First-principles data

Calculations on interstitial O near the interface of amorphous Al2O3 on amorphous InGaZnO4 (1.5 Å into the amorphous InGaZnO4 from interface 2, bonded to 1 In + 2 O at charge +2, bonded to 1 Al + 1 Ga + 1 In + 1 Zn at charge -2) with TASK (remark: one site in one model; shallow levels aren't counted; includes a wider rearrangement of the stack; its depth differs with its charge) yield a stable charge state q at E_F = E_V (amorphous InGaZnO4) of 1 e and a thermodynamically stable charge state for E_F at the a-InGaZnO4 CBM of -2 e. With HSE06, we obtain for C on N's site next to Ga on Al's site in wurtzite AlN in P63mc (charge 0, spin 1/2, about C1 symmetry, nucleus: N with 4 Al at 1.89 to 1.92 Å, 3.01 Å from the atom with the most spin) an atomic p spin population ρ_p (PAW sphere) of 0.042 electrons. Calculations on the reaction Si-H* + Si3H8 → Si-SiH2(SiH3)* + SiH4 (ligand exchange on a hydrogen-ended surface) on hydrogen-passivated Si(100)-2×1 surface with one H bonded to each dimer Si atom (simulation box cross-sectional area: 1.18 nm2) with HSE06-D3(BJ)//r2SCAN+rVV10 (remark: not checked against measurements) yield a ΔE‡ relative to the adsorbed reactants of 2.24 eV, a transition-state energy relative to the separated reactants of 1.57 eV, a ΔE‡_rev (adsorbed products → TS) of 2.36 eV and an overall barrier E_b (biggest climb from any state to a downstream state, up to and including desorption) of 2.24 eV. With HSE06, we obtain for Sn on B's site next to a vacancy of B in BN in F-43m (in the lowest form on its migration path) (remark: not checked against measurements) a lowest principal value of the force dipole tensor at defect charge q = -2, Fermi level at the top of the valence band (positive when it dilates the crystal) of 19.2 eV, an elastic dipole P_mid (intermediate eigenvalue, positive for outward expansion of the crystal), charge -2, E_F = VBM of 48.0 eV and a largest elastic dipole eigenvalue at charge -2, Fermi energy at the valence-band maximum (positive if the lattice expands) of 59.1 eV. Calculations on the Si-O bond-breaking step in wet etching of Sn silicate by aqueous HF (cluster model SiF3-OSn(OH)3) (microsolvated by 3 extra waters, 1 mol/L etchant, associative route) with LC-ωPBE-D3(BJ)/SMD//B3LYP-D4 (remark: this method missed its lab check; the change with temperature is unreliable; the metal has fewer neighbors than in many solids, so may react far more easily than its film; the metal may hold too few waters; forms with a further bridge, which can be much lower, were left out) yield a common logarithm of the transition-state theory (TST) rate per bond per second in 1 molar etchant at 80 °C of 8.1. Calculations on the (111) coherent twin boundary in CdSe in F-43m, cubic (twinned by rotation, polarity preserved) with HSE06 on r2SCAN geometries (remark: not checked against measurements) yield a fault energy per unit area of -0.5 mJ/m². With r2SCAN ΔSCF on r2SCAN+rVV10 geometries, we obtain for a C atom (in CHO2; bonded to H and 2 O) of reacted HCOOH (split into CHO2 (on Sn) and H (on O)) on clean (110) face of SnO2 in the rutile structure (adsorbed at a surface density of 0.78 × 10¹⁴ per cm²) (remark: its lab check passed, but had no case like this; other products may be lower; less sure, as electrons probably drifted into a level that the hole pulls down) a C 1s core ionization energy (relative to the vacuum level of the surface with no adsorbate, calibrated using one experimental peak) of 295.30 eV. With PBEsol, we obtain for the band of the Si-O stretch of OH bonded to Si (mixed with the motion of the slab's own bonds; the higher in wavenumber of 2 such; one mode per cell) at the reacting site after the step Ge-O-H* + HfCl4 → Ge-O-HfCl3* + HCl (earlier: GeCl4 binds at O-H and loses Cl as HCl, then H2O replaces the grafted group's Cl with OH, releasing HCl (three times)) on alpha-cristobalite SiO2 (101) surface carrying 4.9 × 10¹⁴ single silanols/cm² (computational cell 1.6 nm² in area) (remark: not checked against measurements; the product may have lower forms) an IR intensity per cell with the field normal to the surface of 4.4 km/mol. With optB88-vdW//rev-vdW-DF2, we obtain for Si2H6* → SiH3SiH2* + H* on Si-terminated NiSi2(111) with 15.6 Si/nm² preadsorbed (slab area 1.15 × 10⁻¹⁴ cm² per cell) (remark: the same calculation in rev-vdW-DF2 missed its lab check on clean surfaces' barriers; it binds differently on the clean surface) a transition-state energy relative to that on the clean surface, both referenced to the gas phase of 0.24 eV. Calculations on gaseous IrCp(CO)(thf) (name: carbonyl(cyclopentadienyl)(tetrahydrofuran)iridium) with B2GP-PLYP-D3(BJ)//ωB97X-D3(BJ) (remark: not checked against measurements) yield an ionisation energy (vertical) of 6.17 eV, an adiabatic ionization potential of 5.96 eV, an AEA to a weakly bound anionic complex of fragments of 0.82 eV and an anion VDE (anion is a weakly bound complex of fragments) of 2.25 eV. With rev-vdW-DF2, we obtain for the band of the bend of OH bonded to two Hf (the 3rd highest in wavenumber of 3 such; 2 modes per cell) at the reacting site after the step N-H* + MoO2Cl2 → N-MoO2Cl* + HCl on monoclinic HfO2(001) surface after amination, with 3.8 bridging NH2 per nm² and 3.8 bridging OH per nm² (computational cell 1.1 nm² in area) (remark: such values missed their lab check in r2SCAN+rVV10; the product may have lower forms) an intensity-weighted average harmonic wavenumber of 873 1/cm. With optB86b-vdW on r2SCAN geometries, we obtain for vacancy-mediated migration of Hf in RuTi in Pm-3m, cubic (starting from Hf_Ru + V_Ru, lowest-energy pair with Hf moved to the Ti site) (remark: not checked against measurements; a structure wasn't relaxed in its final electronic state; an upper bound; activation energies built on it missed their lab check) a migration barrier in all three dimensions of 4.35 eV and a highest transition-state energy among the impurity hops, referenced to the ground-state impurity–vacancy complex of 1.67 eV. Calculations on NH2 on the bare (001) surface of anatase TiO2 (associative (non-dissociative) adsorption at 0.78 nm⁻²) with r2SCAN+rVV10 (remark: the real surface's reconstruction is left out; the surface is metastable, as it has a lower form; a bond of the surface opens) yield a net atoms-in-molecules (Bader) charge on the adsorbate of -0.03 e, a vacuum energy level shift on adsorption of -0.03 eV and an absolute net spin population of the adsorbate from Hirshfeld analysis of 0.70 Bohr magnetons. With PBE0-D3(BJ)/SMD//B3LYP-D4, we obtain for Ge–Ge bond rupture on H₂O attack in aqueous medium (germanium represented by the cluster Ge(GeH3)(OH)2–GeH3) (6 additional explicit water molecules, pure water, direct pathway without an adduct) (remark: this method missed its lab check; the change with temperature is unreliable; ωB97M-V's barriers for Ge and SiGe are far above those from measured etch rates) a log10(k_Eyring/s⁻¹) per bond at 80 °C in pure water of -6.9 and a log10(k_Eyring/s⁻¹) per bond at 160 °C in pure water of -5.1. With r2SCAN ΔSCF, we obtain for a Zn atom (neighbours O at 1.89, 2.09 and 2.11 Å; H at 1.67 Å; nearest metal Ga at 2.70 Å; 1.67 Å from the defect) at an O vacancy holding one H (charge -1; as H on metal; the missing O was bonded to 2 Ga and 1 Zn; nearest metals Ga at 1.4 Å, Ga at 1.8 Å, Zn at 2.8 Å, Ga at 3.2 Å and Ga at 3.3 Å) in amorphous Ga-Zn oxide (Ga:Zn = 5:1) (remark: not checked against measurements; a learned potential made the glass; metals trap two of the electrons; without the cell's charged background, about 0.2 eV higher per unit of positive charge) a Zn 2p BE shift vs. mean Zn BE of the defect-free film of 0.18 eV. Calculations on an In atom (bonded to 6 O at 2.10 to 2.29 Å) in amorphous 3:2:1 indium-gallium-zinc oxide (defect-free, melt-quenched sample 3) with r2SCAN with semicore states (remark: such values missed their lab check, which had only other elements; a learned potential made the glass) yield a ¹¹⁵In C_Q of -200 MHz. With transition-state theory on rev-vdW-DF2//r2SCAN+rVV10, we obtain for the reaction O-H* + ZnMe2 → O-ZnMe* + CH4 (first ligand exchange) on α-Al2O3(0001) hydroxylated to 15.3 bridging OH/nm² (simulation box cross-sectional area: 1.37 nm2) (remark: r2SCAN+rVV10 missed its lab check on barriers) a log10(k/s⁻¹) from the adsorbed state at 300 °C of 7.3 and a log10(k/s⁻¹) from the adsorbed state at 400 °C of 8.1. Calculations on the aqueous cleavage of the Ge-Si bond of GeH2-Si on an edge of a ten-atom cage cut from silicon and capped with H, as on a (100) face, with Si elsewhere (a cluster model of SiGe) by water (3 additional explicit water molecules, pure water, direct pathway without an adduct) with ωB97M-V/SMD//B3LYP-D4 (remark: this method missed its lab check; in ωB97M-V/SMD it lies below a neighboring minimum, so is no barrier from that side) yield a G(TS2) − G(separated reactants) for H transfer at 25 °C of 160.9 kJ/mol. Calculations on the ligand transfer F* + SiHCl(CH3)2 → Cl* + SiHF(CH3)2, which hands Cl to a top Al atom (originally bonded to 5 F) on α-AlF3(01-12), 5c site (periodic surface cell, 1.92 nm² in area) with HSE06-D3(BJ)//r2SCAN+rVV10 (remark: not checked against measurements) yield an energy of the most strongly bound state found relative to the separated reactants of -1.64 eV. With RPBE at r2SCAN's lattice, we obtain for the O-Si pair (OAs–SiGa) in zinc-blende AsGa in F-43m, cubic (q = 0, point group Cs) an O-Si bond distance at the defect in the 64-site cell with one k-point of 1.641 Å. Calculations on La on Mg's site in Mg3CdTe4 in P-43m (an ordered alloy) with r2SCAN+rVV10 yield a d_NN(La–Te) at q = +1 of 3.10 Å and an off-centre displacement of the La atom at charge +1 of 0.03 Å. Calculations on the product complex of the gas-phase protolysis Ir(NH2)F5 + NH3 → Ir(NH2)2F4 + HF (quartet) with PBE0-D3(BJ)//ωB97X-D3(BJ) (remark: not checked against measurements; strong spin-orbit coupling is left out) yield an enthalpy minus the summed enthalpies of the isolated reactants, all at 298 K of -115.8 kJ/mol. Calculations on As replacing In near the interface of HfO2 on In-terminated InAs(001) (3.5 Å into the InAs from interface 2, the lower cation-terminated (001) face of InAs against HfO2, at a site bonded to 4 As) with HISS (remark: one site in one model; shallow levels aren't counted) yield a q (E_VBM ≤ E_F ≤ E_CBM, InAs) of 2 e. With PBE0-D3(BJ)/SMD//B3LYP-D4, we obtain for H3O⁺-promoted hydrolysis of the Si–F bond of Si(OH)3-F in aqueous acid (microsolvated by 6 extra waters, 1 mol/L etchant, associative route) (remark: this method missed its lab check; the change with temperature is unreliable; probably too high, as the hydronium must stay beside the bond) a common logarithm of the transition-state theory (TST) rate per bond per second in 1 molar etchant at 80 °C of 0.3 and a common logarithm of the transition-state theory (TST) rate per bond per second in 1 molar etchant at 160 °C of 0.5.